First-principles data

[r2SCANh] PbCu16Cd8Si8Te7S24 (space group Cm): mean atomic volume = 21.1 A^3/atom